{"compound": "lead borophosphate (PbBPO5)", "space_group": "P3_121, No. 152", "system": "under an applied pressure of 1.5 GPa", "method": "HSE06", "calculated band gap [eV]": 6.12}
{"compound": "VPt5", "space_group": "P4/mmm", "method": "LDA", "calculated band gap [eV]": 0.00}
{"compound": "ordered Mg0.25Zn0.75S0.25Te0.75", "space_group": "Amm2, No. 38", "system": "+2% axial strain along [100] at fixed cross-section", "method": "evGW0@r2SCAN", "calculated band gap [eV]": 1.78}
{"compound": "TiMo2Se6", "space_group": "P3m1, No. 156", "system": "applied [1-100]–[11-20] shear of +3.6%", "method": "r2SCAN+D3(BJ)", "calculated band gap [eV]": 0.00}
{"compound": "2H delafossite cuprous aluminate", "system": "uniaxial [11-20] strain of +0.8%", "method": "HSE06", "calculated band gap [eV]": 3.48}
{"compound": "KLaHfTiO6", "space_group": "F-43m", "method": "QSGW", "calculated band gap [eV]": 4.93}
{"compound": "Mo2S2SeTe", "space_group": "P3m1", "method": "HSE03", "calculated band gap [eV]": 0.77}
{"compound": "silver dicyanamide (AgC2N3)", "space_group": "Cmcm, No. 63", "system": "+2% axial strain along [001] at fixed cross-section", "method": "TASK", "calculated band gap [eV]": 4.07}
{"compound": "HfTeHI", "space_group": "R3m, No. 160", "system": "applied [1-100]–[0001] shear of +6.75%", "method": "DD-PBE0", "calculated band gap [eV]": 1.95}
{"compound": "NaFeAlH6", "space_group": "P312", "system": "+1.5% biaxial strain in the (0001) plane, other dimensions held", "method": "GLLB-SC", "calculated band gap [eV]": 2.83}
{"compound": "AgAu3O4", "space_group": "P-1, No. 2", "system": "46% unlike-species pairs, P-1 ordering", "method": "r2SCAN", "calculated band gap [eV]": 0.00}
{"compound": "PSeCl", "space_group": "P2_1/m, No. 11", "system": "at the lattice parameters of AsSeCl", "method": "HSEsol", "calculated band gap [eV]": 1.08}